Calculated properties

Q: What does r2SCAN give for MgAg3ZnGa in P21/m?
A: The cell length a is 7.722 Å, the b-axis lattice constant is 2.937 Å and the unit-cell edge length c is 9.306 Å.

Task: estimate the PBEsol result for a neutral Sc vacancy in Sc2C in R-3m (36-atom cell).
Answer: near-Fermi-level density of states (DOS, window half-width ≈ 0.4 eV) 0.764 states/eV per atom

Q: What does HSE06 give for the (100) surface of Rb4KI5 in I4/mmm (10.2 Å film)?
A: The conduction band minimum below the vacuum level is 1.61 eV.

Q: What does rMS-RPBEl give for a (010)-oriented surface of In3AsS3 in #8 (thickness t = 8.1 Å)?
A: The E_vac − E_VBM is 5.92 eV.

Q: What does r2SCAN give for a (110)-oriented surface of Ca2Sn2AsP in #99 (thickness t = 5.9 Å)?
A: The work function φ is 4.01 eV.

Q: What does LMBJ give for a neutral missing O atom (VO) (4-fold site) in RbScS2O8 in #147 (36 atoms per supercell) (remark: doubtful: the cells may differ in a second way, such as a distortion that only some of them made, so their differences needn't come from the stated change)?
A: The computed widest band gap in the vicinity of the Fermi level is 5.335 eV and the computed HOMO-LUMO gap is 5.335 eV.

Q: What does r2SCAN give for N incorporated on the O sublattice (NO) (4-fold site) in KCrS2O8 in #147 (1 of 24 replaced) (remark: doubtful)?
A: The total magnetization of the cell is 8 Bohr magnetons.

Q: What does PBEsol give for the (11-20) surface of KNaHg2Br6 in R-3 (14.2 Å film) (remark: doubtful: the cells may differ in a second way, such as a distortion that only some of them made, so their differences needn't come from the stated change)?
A: The specific surface energy is 0.10 J m⁻².

Q: What does r2SCAN give for In substituting for Ti in C54 TiSi2 in Fddd (1 in 12)?
A: The substitutional energy is 4.53 eV.

Q: What does MS-PBEl give for Cr incorporated on the Al sublattice (CrAl) in D03 Cu3Al (1 of 8 replaced)?
A: The near-Fermi-level density of states (DOS, window half-width ≈ 0.4 eV) is 0.274 states/eV per atom, the DOS spin polarization near EF is -0.62 %, the total magnetization of the cell is 3.999 Bohr magnetons and the largest local magnetic moment (spin contribution) is 3.556 Bohr magnetons.

Task: estimate the r2SCAN result for Zn substituting for Ga (site 1 of 6) in InGa6P7 in R3m (1 in 18).
Answer: substitutional energy 0.89 eV

Q: What does MACE-MPA-0 (machine-learned potential) give for a neutral Mn interstitial in MnGaGe in I4/mmm (30-atom cell, from the pure elements)?
A: The ΔEf is 0.64 eV.